DFT results

TaSiC2 [P63mc]; SevenNet-l3i5 (machine-learned potential); wavenumber of the lowest-lying optical phonon at the Brillouin zone centre (negative if imaginary) 53.91 cm^-1
tetragonal CuCo₂ [I4/mmm, no. 139]; EAM (force field); wavenumber of the lowest-lying optical phonon at the Brillouin zone centre (negative if imaginary) 161.1 cm^-1